Simulation summary

Calculations on randomly placed Zn atoms on Si sites in TiSi2 (space group Fddd) (11.9 per 100 lattice sites, or 18% of the Si sites) with GGA-PBEsol yield a density ρ of 4.58 g/cc and a volume dilatation referred to a perfect lattice of as many sites (uncertain by no less than 0.5 percentage points) of 2.8 %.

With r2SCAN+rVV10, we obtain for Hf<sub>0.5</sub>Zr<sub>0.5</sub>O<sub>2</sub>, tetragonal, S.G. P42/nmc, cation sites 9.38% Al and 9.38% V (zero external stress, random alloy modelled by one Hf<sub>13</sub>Zr<sub>13</sub>Al<sub>3</sub>V<sub>3</sub>O<sub>64</sub> SQS) (remark: the tetragonal cell is distorted, and is tetragonal only on average) a density ρ of 7.466 g/cc and an effective polar phonon frequency ω<sub>eff</sub> of 280 1/cm.

With rev-vdW-DF2, we obtain for solid Mn(C7H11)(CO)3 (C7H11 has SMILES C=C(C)[CH-]C(=C)C) (molecular crystal in the P21/m structure, primitive cell of 2 formula units) a mass density of 1.584 g/cc, a lattice parameter (unique axis) of 13.193 Å and a lowest optical phonon frequency at q = 0 of 24 1/cm.

With GGA-PBEsol, we obtain for Ag randomly substituted for Ni in NiSi (space group Pnma, No. 62) (12.0 defects per 100 lattice sites, i.e. 24% of the Ni sublattice) a density ρ of 6.33 g/cc and a volume dilatation referred to a perfect lattice of as many sites (uncertain by no less than 0.5 percentage points) of 9.2 %.

With GGA-PBEsol, we obtain for Cu randomly substituted for Al in Al<sub>3</sub>Sc (space group Pm-3m, No. 221) (12.0 defects per 100 lattice sites, i.e. 16% of the Al sublattice) a density ρ of 3.63 g/cc and a volume dilatation referred to a perfect lattice of as many sites (uncertain by no less than 0.5 percentage points) of -3.0 %.

Calculations on polar orthorhombic (Pca21) HfO<sub>2</sub> with Mg on 6.25% of the cation sites and Mo on 6.25% of the cation sites (zero external stress, random alloy modelled by one Hf<sub>28</sub>Mg<sub>2</sub>Mo<sub>2</sub>O<sub>64</sub> SQS) with r2SCAN+rVV10 yield a density ρ of 9.896 g/cc and an effective polar phonon frequency ω<sub>eff</sub> of 302 1/cm.

Calculations on Sn randomly substituted for Ir in Ir (space group Fm-3m, No. 225) (concentration of 2.9 per 100 host sites) with GGA-PBEsol yield a density ρ of 22.2 g/cc and a volume dilatation referred to a perfect lattice of as many sites (uncertain by no less than 0.5 percentage points) of 1.0 %.

Calculations on polar orthorhombic (Pca21) Hf0.5Zr0.5O2 with Gd on 6.25% of the cation sites, Ge on 3.12% of the cation sites and compensating vacancies on 1.56% of the O sites (stress-free, one quasi-random Zr15Hf14Gd2GeO63 cell) with r2SCAN+rVV10 yield a density ρ of 8.054 g/cc and an effective polar phonon frequency ω<sub>eff</sub> of 289 1/cm.

With r2SCAN+rVV10, we obtain for Li-doped monoclinic HfO<sub>2</sub> (P21/c) with Li on 6.25% of cation sites and charge-compensating vacancies on 4.69% of O sites (zero external stress, random alloy modelled by one Hf<sub>30</sub>Li<sub>2</sub>O<sub>61</sub> SQS) a density ρ of 9.624 g/cc and an effective polar phonon frequency ω<sub>eff</sub> of 346 1/cm.

Calculations on Ag randomly substituted for Co in CoSi<sub>2</sub> (space group Fm-3m, No. 225) (2.9 defects per 100 lattice sites, i.e. 9% of the Co sublattice) with GGA-PBEsol yield a density ρ of 5.15 g/cc and a volume dilatation referred to a perfect lattice of as many sites (uncertain by no less than 0.5 percentage points) of 2.6 %.

Calculations on tetragonal (P42/nmc) Hf0.5Zr0.5O2 with N on 3.12% of the anion sites and compensating vacancies on 1.56% of the O sites (clamped to the polar phase's (111) plane at -2% biaxial strain, in its own lowest orientation, one quasi-random Hf16Zr16O61N2 cell) with r2SCAN+rVV10 (remark: the tetragonal cell is distorted, and is tetragonal only on average) yield a density ρ of 8.343 g/cc and an effective polar phonon frequency ω<sub>eff</sub> of 230 1/cm.

Calculations on solid C4HF10Sb (SMILES FC(F)(F)[C](F)(F)[SbH][C](F)(F)C(F)(F)F) (molecular solid, space group P21/c, 4 f.u. per primitive cell, ordered approximation to the disordered crystal) with rev-vdW-DF2 yield a mass density of 2.673 g/cc and a lattice parameter (unique axis) of 14.637 Å.

With GGA-PBEsol, we obtain for randomly placed interstitial N atoms in ZrSi2 (space group Cmcm) (5.9 per 100 lattice sites) (remark: the interstitials may not be on their most stable site) a density ρ of 4.92 g/cc and a volume dilatation referred to a perfect lattice of as many sites (uncertain by no less than 0.5 percentage points) of 3.4 %.

With rev-vdW-DF2, we obtain for solid C3H9B3Cl9N3Si3 (SMILES Cl[Si](Cl)(Cl)CB1NB(C[Si](Cl)(Cl)Cl)NB(C[Si](Cl)(Cl)Cl)N1) (molecular crystal in the R3c structure, primitive cell of 2 formula units) a mass density of 1.750 g/cc, a lattice constant a of 16.869 Å, a lattice constant c of 12.078 Å and a lowest optical phonon frequency at q = 0 of 32 1/cm.

Calculations on solid Cr(py)(CO)3 (molecular crystal in the P21/c structure, primitive cell of 4 formula units) with rev-vdW-DF2 yield a mass density of 1.772 g/cc, a lattice parameter (unique axis) of 7.548 Å and a lowest optical phonon frequency at q = 0 of 40 1/cm.

Calculations on randomly placed Sn atoms on Ru sites in Ru (space group P63/mmc) (3.1 per 100 lattice sites) with GGA-PBEsol yield a density ρ of 12.6 g/cc and a volume dilatation referred to a perfect lattice of as many sites (uncertain by no less than 0.5 percentage points) of 1.4 %.

Calculations on Ta randomly substituted for W in W (space group Im-3m, No. 229) (concentration of 12.0 per 100 host sites) with GGA-PBEsol yield a density ρ of 19.4 g/cc and a volume dilatation referred to a perfect lattice of as many sites (uncertain by no less than 0.5 percentage points) of 1.1 %.

Calculations on solid In2(C4H7O3)2(Me)4 (C4H7O3 has SMILES COC(=O)C(C)[O-]) (molecular crystal, space group P21) with rev-vdW-DF2 yield a mass density of 1.834 g/cc, a lattice parameter (unique axis) of 8.440 Å and a lowest optical phonon frequency at q = 0 of 27 1/cm.

Calculations on polar orthorhombic (Pca21) ZrO<sub>2</sub> with La on 3.12% of the cation sites and V on 3.12% of the cation sites (zero external stress, random alloy modelled by one Zr<sub>30</sub>LaVO<sub>64</sub> SQS) with r2SCAN+rVV10 yield a density ρ of 5.970 g/cc and an effective polar phonon frequency ω<sub>eff</sub> of 285 1/cm.

Calculations on randomly placed Ti atoms on Al sites in Al (space group Fm-3m) (2.9 per 100 lattice sites) with GGA-PBEsol yield a density ρ of 2.83 g/cc and a volume dilatation referred to a perfect lattice of as many sites (uncertain by no less than 0.5 percentage points) of -0.3 %.

Calculations on solid V(iPr-amd)(C5Me5)Cl (molecular crystal in the P21/c structure, primitive cell of 4 formula units) with rev-vdW-DF2 yield a mass density of 1.257 g/cc and a lattice parameter (unique axis) of 9.037 Å.

With r2SCAN+rVV10, we obtain for Pca21-phase Hf<sub>0.5</sub>Zr<sub>0.5</sub>O<sub>2</sub> with magnesium on 3.12% of its cation sites, 1.56% of its O sites vacant to compensate and a further 1.56% vacant without compensation (zero external stress, random alloy modelled by one Zr<sub>16</sub>Hf<sub>15</sub>MgO<sub>62</sub> SQS) a density ρ of 8.009 g/cc and an effective polar phonon frequency ω<sub>eff</sub> of 301 1/cm.

Calculations on amorphous solid Ru<sub>65</sub>Nb<sub>35</sub> (rapidly cooled from the liquid state) with GGA-PBEsol (remark: a learned potential made the glass) yield a density (ρ) of 10.7 g/cc.

With GGA-PBEsol, we obtain for Mg randomly substituted for Al in AlIr (space group Pm-3m, No. 221) (6.1 defects per 100 lattice sites, i.e. 12% of the Al sublattice) a density ρ of 13.5 g/cc and a volume dilatation referred to a perfect lattice of as many sites (uncertain by no less than 0.5 percentage points) of 0.6 %.

With GGA-PBEsol, we obtain for Ru randomly substituted for Cu in Cu (space group Fm-3m, No. 225) (concentration of 12.0 per 100 host sites) a density ρ of 9.71 g/cc and a volume dilatation referred to a perfect lattice of as many sites (uncertain by no less than 0.5 percentage points) of 3.3 %.

Calculations on amorphous solid W<sub>72</sub>N<sub>18</sub>O<sub>10</sub> (rapidly cooled from the liquid state) with GGA-PBEsol (remark: a learned potential made the glass) yield a density (ρ) of 16.8 g/cc.

With GGA-PBEsol, we obtain for antisite disorder in FeSi2 (space group P4/mmm) (long-range order parameter 0.74, where 1 is ordered and 0 random, begun with parallel moments) (remark: not fully relaxed) a density ρ of 4.96 g/cc and a volume dilatation referred to a perfect lattice of as many sites (uncertain by no less than 0.5 percentage points) of 2.3 %.

Calculations on monoclinic (P21/c) HfO2 with Ca on 3.12% of the cation sites and Ta on 6.25% of the cation sites (stress-free, one quasi-random Hf29Ta2CaO64 cell) with r2SCAN+rVV10 yield a density ρ of 10.010 g/cc and an effective polar phonon frequency ω<sub>eff</sub> of 342 1/cm.

With r2SCAN+rVV10, we obtain for tetragonal P42/nmc Hf<sub>0.5</sub>Zr<sub>0.5</sub>O<sub>2</sub> co-doped with La on 3.12% of cation sites and H on 1.56% of anion sites (zero external stress, random alloy modelled by one Zr<sub>16</sub>Hf<sub>15</sub>LaO<sub>63</sub>H SQS) a density ρ of 8.146 g/cc and an effective polar phonon frequency ω<sub>eff</sub> of 183 1/cm.

With r2SCAN+rVV10, we obtain for monoclinic (P21/c) HfO2 with Mg on 3.12% of the cation sites and W on 3.12% of the cation sites (stress-free, one quasi-random Hf30MgWO64 cell) a density ρ of 10.029 g/cc and an effective polar phonon frequency ω<sub>eff</sub> of 342 1/cm.

With rev-vdW-DF2, we obtain for solid Fe(C5H4I)(C5H5) (C5H4I has SMILES Ic1cc[cH-]c1) (molecular crystal, space group Pc, 4 formula units per primitive cell) a mass density of 2.264 g/cc, a lattice parameter (unique axis) of 9.660 Å and a lowest optical phonon frequency at q = 0 of 24 1/cm.

With r2SCAN+rVV10, we obtain for the tetragonal P42/nmc phase of HfO<sub>2</sub> with Sr on 3.12% of the cation sublattice, 1.56% of O sites vacant for charge compensation and a further 3.12% vacant without compensation (zero external stress, random alloy modelled by one Hf<sub>31</sub>SrO<sub>61</sub> SQS) (remark: the tetragonal cell is distorted, and is tetragonal only on average) a density ρ of 10.338 g/cc and an effective polar phonon frequency ω<sub>eff</sub> of 259 1/cm.